According to r2SCAN meta-GGA, La₃PdAg₂In₃ (space group P-62m) has a N_5d(EF) of La in states/(eV·La atom) of 0.96, a N_4f(EF) of La in states/(eV·La atom) of 0.092, a N_4d(EF) of Pd in states/(eV·Pd atom) of 0.16, a N_4d(EF) of Ag in states/(eV·Ag atom) of 0.050, a N_5s(EF) of In in states/(eV·In atom) of 0.024 and a N_5p(EF) of In in states/(eV·In atom) of 0.56. At the r2SCAN meta-GGA level, VWRhIr (space group I-4m2) shows a N_3d(EF) of V in states/(eV·V atom) of 1.24, a N_5d(EF) of W in states/(eV·W atom) of 0.68, a N_4d(EF) of Rh in states/(eV·Rh atom) of 0.32 and a N_5d(EF) of Ir in states/(eV·Ir atom) of 0.37. According to r2SCAN meta-GGA, Ca12PdZn6 (space group Im-3) has a N_3d(EF) of Ca in states/(eV·Ca atom) of 0.78, a N_4d(EF) of Pd in states/(eV·Pd atom) of 0.097 and a N_3d(EF) of Zn in states/(eV·Zn atom) of 0.007. According to r2SCAN meta-GGA, Ni14GeSb (space group P4/mmm) has a N_3d(EF) of Ni in states/(eV·Ni atom) of 1.05, a N_4s(EF) of Ge in states/(eV·Ge atom) of 0.087, a N_4p(EF) of Ge in states/(eV·Ge atom) of 0.22, a N_5s(EF) of Sb in states/(eV·Sb atom) of 0.086 and a N_5p(EF) of Sb in states/(eV·Sb atom) of 0.22. According to r2SCAN meta-GGA, CaCo₆Sb₄ (space group P-6m2) has a N_3d(EF) of Ca in states/(eV·Ca atom) of 0.11, a N_3d(EF) of Co in states/(eV·Co atom) of 0.48, a N_5s(EF) of Sb in states/(eV·Sb atom) of 0.024 and a N_5p(EF) of Sb in states/(eV·Sb atom) of 0.18. At the r2SCAN meta-GGA level, Sc₅Zr₃ (space group Pmm2) shows a N_3d(EF) of Sc in states/(eV·Sc atom) of 0.78 and a N_4d(EF) of Zr in states/(eV·Zr atom) of 0.86. According to r2SCAN meta-GGA, NaPdH₃ (space group Pm-3m) has a N_4d(EF) of Pd in states/(eV·Pd atom) of 0.22 and a N_1s(EF) of H in states/(eV·H atom) of 0.087. At the r2SCAN meta-GGA level, Sr₂Ir₄ZnSb₃ (space group P-4m2) shows a N_4d(EF) of Sr in states/(eV·Sr atom) of 0.48, a N_5d(EF) of Ir in states/(eV·Ir atom) of 0.63, a N_3d(EF) of Zn in states/(eV·Zn atom) of 0.012, a N_5s(EF) of Sb in states/(eV·Sb atom) of 0.024 and a N_5p(EF) of Sb in states/(eV·Sb atom) of 0.52. At the r2SCAN meta-GGA level, LaPd4As2 (space group Cmmm) shows a N_5d(EF) of La in states/(eV·La atom) of 0.57, a N_4f(EF) of La in states/(eV·La atom) of 0.061, a N_4d(EF) of Pd in states/(eV·Pd atom) of 0.27, a N_4s(EF) of As in states/(eV·As atom) of 0.064 and a N_4p(EF) of As in states/(eV·As atom) of 0.31. According to r2SCAN meta-GGA, Y₃Cu₂B₂N₃ (space group I4/mmm) has a N_4d(EF) of Y in states/(eV·Y atom) of 0.30, a N_3d(EF) of Cu in states/(eV·Cu atom) of 0.17, a N_2p(EF) of B in states/(eV·B atom) of 0.35 and a N_2p(EF) of N in states/(eV·N atom) of 0.11. At the r2SCAN meta-GGA level, LaCu₃Au₂ (space group P6/mmm) shows a N_5d(EF) of La in states/(eV·La atom) of 0.96, a N_4f(EF) of La in states/(eV·La atom) of 0.099, a N_3d(EF) of Cu in states/(eV·Cu atom) of 0.15 and a N_5d(EF) of Au in states/(eV·Au atom) of 0.081. At the r²SCAN+rVV10 level, Ca₃AgP (space group Pnma) shows a N_3d(EF) of Ca in states/(eV·Ca atom) of 0.46, a N_4d(EF) of Ag in states/(eV·Ag atom) of 0.021 and a N_3p(EF) of P in states/(eV·P atom) of 0.19. According to r2SCAN meta-GGA, Zr₂CSe (space group R-3m) has a N_4d(EF) of Zr in states/(eV·Zr atom) of 0.46, a N_2p(EF) of C in states/(eV·C atom) of 0.027 and a N_4p(EF) of Se in states/(eV·Se atom) of 0.049. According to r2SCAN meta-GGA, Sr₂RuGaN (space group P4/mmm) has a N_4d(EF) of Sr in states/(eV·Sr atom) of 0.25, a N_4d(EF) of Ru in states/(eV·Ru atom) of 0.53, a N_4s(EF) of Ga in states/(eV·Ga atom) of 0.026, a N_4p(EF) of Ga in states/(eV·Ga atom) of 0.67 and a N_2p(EF) of N in states/(eV·N atom) of 0.13. At the r2SCAN meta-GGA level, Nb₂V₄Zn₃N₃ (space group C2/c) shows a N_4d(EF) of Nb in states/(eV·Nb atom) of 0.69, a N_3d(EF) of V in states/(eV·V atom) of 0.93, a N_3d(EF) of Zn in states/(eV·Zn atom) of 0.023 and a N_2p(EF) of N in states/(eV·N atom) of 0.095. At the r2SCAN meta-GGA level, HfCuAl (space group P-62m) shows a N_5d(EF) of Hf in states/(eV·Hf atom) of 0.52, a N_3d(EF) of Cu in states/(eV·Cu atom) of 0.093 and a N_3p(EF) of Al in states/(eV·Al atom) of 0.16. At the r2SCAN meta-GGA level, YAu7Zn5 (space group Imm2) shows a N_4d(EF) of Y in states/(eV·Y atom) of 0.82, a N_5d(EF) of Au in states/(eV·Au atom) of 0.068 and a N_3d(EF) of Zn in states/(eV·Zn atom) of 0.007. At the r2SCAN meta-GGA level, BaIr4Ga6 (space group P-6m2) shows a N_5d(EF) of Ba in states/(eV·Ba atom) of 0.32, a N_5d(EF) of Ir in states/(eV·Ir atom) of 0.45, a N_4s(EF) of Ga in states/(eV·Ga atom) of 0.051 and a N_4p(EF) of Ga in states/(eV·Ga atom) of 0.29. At the r2SCAN meta-GGA level, La₃RuGa₂ (space group Pnma) shows a N_5d(EF) of La in states/(eV·La atom) of 0.89, a N_4f(EF) of La in states/(eV·La atom) of 0.12, a N_4d(EF) of Ru in states/(eV·Ru atom) of 0.75, a N_4s(EF) of Ga in states/(eV·Ga atom) of 0.029 and a N_4p(EF) of Ga in states/(eV·Ga atom) of 0.87. At the r2SCAN meta-GGA level, Ca6Zn2N (space group Fm-3m) shows a N_3d(EF) of Ca in states/(eV·Ca atom) of 0.53, a N_3d(EF) of Zn in states/(eV·Zn atom) of 0.003 and a N_2p(EF) of N in states/(eV·N atom) of 0.035. According to r2SCAN meta-GGA, Hf₃Co₈Zn (space group R3m) has a N_5d(EF) of Hf in states/(eV·Hf atom) of 0.50, a N_3d(EF) of Co in states/(eV·Co atom) of 1.11 and a N_3d(EF) of Zn in states/(eV·Zn atom) of 0.012. According to r2SCAN meta-GGA, Ag6Zn5Al (space group Cmmm) has a N_4d(EF) of Ag in states/(eV·Ag atom) of 0.037, a N_3d(EF) of Zn in states/(eV·Zn atom) of 0.004 and a N_3p(EF) of Al in states/(eV·Al atom) of 0.39. According to r2SCAN meta-GGA, Sc3CoIr2 (space group P-3m1) has a N_3d(EF) of Sc in states/(eV·Sc atom) of 0.20, a N_3d(EF) of Co in states/(eV·Co atom) of 0.15 and a N_5d(EF) of Ir in states/(eV·Ir atom) of 0.12. At the r2SCAN meta-GGA level, ThHf₂N₄ (space group Cmcm) shows a N_6d(EF) of Th in states/(eV·Th atom) of 0.009, a N_5f(EF) of Th in states/(eV·Th atom) of 0.005, a N_5d(EF) of Hf in states/(eV·Hf atom) of 0.009 and a N_2p(EF) of N in states/(eV·N atom) of 0.019. At the r2SCAN meta-GGA level, Fe₂IrSi (space group Immm) shows a N_3d(EF) of Fe in states/(eV·Fe atom) of 0.47, a N_5d(EF) of Ir in states/(eV·Ir atom) of 0.30 and a N_3p(EF) of Si in states/(eV·Si atom) of 0.17. According to r2SCAN meta-GGA, PrGa₂Al₂ (space group I4/mmm) has a N_5d(EF) of Pr in states/(eV·Pr atom) of 0.69, a N_4s(EF) of Ga in states/(eV·Ga atom) of 0.099, a N_4p(EF) of Ga in states/(eV·Ga atom) of 0.32 and a N_3p(EF) of Al in states/(eV·Al atom) of 0.15. According to r2SCAN meta-GGA, Pt₂AuSi₄ (space group R-3m) has a N_5d(EF) of Pt in states/(eV·Pt atom) of 0.13, a N_5d(EF) of Au in states/(eV·Au atom) of 0.11 and a N_3p(EF) of Si in states/(eV·Si atom) of 0.22. According to r2SCAN meta-GGA, Cu4GaGe (space group Cmcm) has a N_3d(EF) of Cu in states/(eV·Cu atom) of 0.11, a N_4s(EF) of Ga in states/(eV·Ga atom) of 0.075, a N_4p(EF) of Ga in states/(eV·Ga atom) of 0.40, a N_4s(EF) of Ge in states/(eV·Ge atom) of 0.074 and a N_4p(EF) of Ge in states/(eV·Ge atom) of 0.52. At the r2SCAN meta-GGA level, Y₃Ag₄Si₄ (space group Immm) shows a N_4d(EF) of Y in states/(eV·Y atom) of 0.70, a N_4d(EF) of Ag in states/(eV·Ag atom) of 0.069 and a N_3p(EF) of Si in states/(eV·Si atom) of 0.30. At the r2SCAN meta-GGA level, Y₂RuSn₂ (space group C2/m) shows a N_4d(EF) of Y in states/(eV·Y atom) of 0.50, a N_4d(EF) of Ru in states/(eV·Ru atom) of 0.69, a N_5s(EF) of Sn in states/(eV·Sn atom) of 0.019 and a N_5p(EF) of Sn in states/(eV·Sn atom) of 0.22. According to r2SCAN meta-GGA, HfTiFeCo (space group F-43m) has a N_5d(EF) of Hf in states/(eV·Hf atom) of 0.32, a N_3d(EF) of Ti in states/(eV·Ti atom) of 0.37, a N_3d(EF) of Fe in states/(eV·Fe atom) of 0.28 and a N_3d(EF) of Co in states/(eV·Co atom) of 0.18. At the r2SCAN meta-GGA level, RhGe13Si17P (space group Pm) shows a N_4d(EF) of Rh in states/(eV·Rh atom) of 0.36, a N_4s(EF) of Ge in states/(eV·Ge atom) of 0.003, a N_4p(EF) of Ge in states/(eV·Ge atom) of 0.013, a N_3p(EF) of Si in states/(eV·Si atom) of 0.023 and a N_3p(EF) of P in states/(eV·P atom) of 0.33.